First-principles data

Task: estimate the HSE06 result for interstitial O near the interface of amorphous HfO2 on amorphous InGa3Zn2O8 (5.9 Å into the amorphous InGa3Zn2O8 from interface 1, bonded to 1 Ga + 1 O + 1 Zn at charge 0, bonded to 3 Ga at charge -2) (remark: one site in one model; a metastable level; the glass itself may hold the carrier; the defect moves or rebonds away from this site; its depth differs with its charge; this method missed its lab check; includes rebonding).
Answer: configuration-coordinate difference ΔQ between the 0 and -1 charge states 16.9 amu^½ Å

Task: estimate the HSE06 result for the oxygen vacancy (V_O) in wurtzite BeO (net magnetization 1 μB (q = +1), 0 μB (q = 0)).
Answer: configuration-coordinate difference ΔQ between the q = +1 and q = 0 equilibrium geometries 1.47 amu^½ Å and maximum displacement of any atom between the q = +1 and q = 0 geometries 0.28 Å

Task: estimate the DD-r2SCAN result for an interstitial boron atom (B_i) in diamond (C) (spin state with total moment 0 μB for defect charge +1 and 1 μB for defect charge 0, metastable form of the defect at charge +1).
Answer: configuration-coordinate difference ΔQ between the q = +1 and q = 0 equilibrium geometries 0.37 amu^½ Å and maximum displacement of any atom between the q = +1 and q = 0 geometries 0.04 Å

Q: What does HISS give for a ruthenium-on-silicon substitution (Ru_Si) in 4H-SiC (hexagonal Si site, spin moment 1 μB in charge state +1 and 0 μB in charge state 0)?
A: The configuration-coordinate difference ΔQ between the q = +1 and q = 0 equilibrium geometries is 0.52 amu^½ Å and the maximum displacement of any atom between the q = +1 and q = 0 geometries is 0.04 Å.

Task: estimate the HISS result for a zinc-on-hafnium substitution (Zn_Hf) in zircon-type HfSiO4 (net magnetization 1 μB (q = -1), 0 μB (q = -2)) (remark: one charge is never the lowest (negative U)).
Answer: configuration-coordinate difference ΔQ between the q = -1 and q = -2 equilibrium geometries 3.13 amu^½ Å and maximum displacement of any atom between the q = -1 and q = -2 geometries 0.21 Å

Q: What does HISS give for S on O's site in beta-Ga2O3 (space group C2/m) (on the O site with 3 Ga neighbours at a mean 1.91 Å, net spin 0 μB at charge +4 and 1 μB at charge +3, in a metastable form at charge +4) (remark: it has rearranged away from the named sites; the same atoms are lower as another defect; one charge is never the lowest (negative U))?
A: The configuration-coordinate difference ΔQ between the q = +4 and q = +3 equilibrium geometries is 6.68 amu^½ Å and the maximum displacement of any atom between the q = +4 and q = +3 geometries is 0.66 Å.

Q: What does HSE06 give for As on Ga's site next to a vacancy of Ga in zinc-blende GaAs (space group F-43m) (net spin 0 μB at charge -1 and 1 μB at charge -2)?
A: The configuration-coordinate difference ΔQ between the q = -1 and q = -2 equilibrium geometries is 2.13 amu^½ Å and the maximum displacement of any atom between the q = -1 and q = -2 geometries is 0.10 Å.

Task: estimate the r2SCAN result for a gallium-on-aluminum substitution complexed with the oxygen vacancy (Ga_Al–V_O) in sapphire (Al2O3) (net magnetization 1 μB (q = -1), 0 μB (q = -2)).
Answer: configuration-coordinate difference ΔQ between the q = -1 and q = -2 equilibrium geometries 3.45 amu^½ Å and maximum displacement of any atom between the q = -1 and q = -2 geometries 0.36 Å

Task: estimate the r2SCAN result for an oxygen self-interstitial (O_i) in cubic Y2O3 (net magnetization 1 μB (q = +1), 0 μB (q = 0)).
Answer: configuration-coordinate difference ΔQ between the q = +1 and q = 0 equilibrium geometries 4.01 amu^½ Å and maximum displacement of any atom between the q = +1 and q = 0 geometries 0.55 Å

Task: estimate the HSE06 result for H_i close to the Si(001)–Si2N2O boundary (1.0 Å into Si from interface 1, 1 Si bonds at q = +1, 1 Si bonds at q = -1) (remark: one site in one model; one charge is only metastable; includes a wider rearrangement of the stack; its depth differs with its charge; this method missed its lab check; includes rebonding).
Answer: configuration-coordinate difference ΔQ between the +1 and -1 charge states 12.5 amu^½ Å

Task: estimate the HSE06 result for Sb on Ga's site in zinc-blende GaP (space group F-43m) (net spin 0 μB at charge 0 and 1 μB at charge -1).
Answer: configuration-coordinate difference ΔQ between the q = 0 and q = -1 equilibrium geometries 4.68 amu^½ Å and maximum displacement of any atom between the q = 0 and q = -1 geometries 0.38 Å

Task: estimate the HSE06 result for H_i close to the Ge(001)–Al2O3 boundary (0.2 Å into the Ge from interface 1, the upper (001) face of Ge against Al2O3, bonded to 1 O at charge +1, bonded to 1 Ge at charge -1) (remark: one site in one model; one charge is only metastable; its depth differs with its charge; this method missed its lab check; includes rebonding).
Answer: configuration-coordinate difference ΔQ between the +1 and -1 charge states 12.9 amu^½ Å

Q: What does DD-r2SCAN give for a cobalt-on-germanium substitution (Co_Ge) in argutite (GeO2) (net magnetization 1 μB (q = 0), 0 μB (q = -1)) (remark: a lower electronic state was found)?
A: The configuration-coordinate difference ΔQ between the q = 0 and q = -1 equilibrium geometries is 0.88 amu^½ Å and the maximum displacement of any atom between the q = 0 and q = -1 geometries is 0.05 Å.

Task: estimate the HISS result for an yttrium-on-titanium substitution (Y_Ti) in anatase (TiO2) (net magnetization 2 μB (q = +1), 1 μB (q = 0)) (remark: the same atoms are lower as another defect).
Answer: configuration-coordinate difference ΔQ between the q = +1 and q = 0 equilibrium geometries 3.06 amu^½ Å and maximum displacement of any atom between the q = +1 and q = 0 geometries 0.26 Å

Task: estimate the DD-r2SCAN result for a carbon-on-oxygen substitution complexed with the oxygen vacancy (C_O–V_O) in alpha-quartz SiO2 (net magnetization 1 μB (q = +1), 2 μB (q = 0)) (remark: the spin is unsure).
Answer: configuration-coordinate difference ΔQ between the q = +1 and q = 0 equilibrium geometries 3.74 amu^½ Å and maximum displacement of any atom between the q = +1 and q = 0 geometries 0.59 Å

Task: estimate the HSE06 result for Co on Ti's site in tetragonal SrTiO3 (space group I4/mcm) (net spin 4 μB at charge -1 and 3 μB at charge -2) (remark: depends on the cell's size; may include a distortion of the host itself).
Answer: configuration-coordinate difference ΔQ between the q = -1 and q = -2 equilibrium geometries 1.74 amu^½ Å and maximum displacement of any atom between the q = -1 and q = -2 geometries 0.16 Å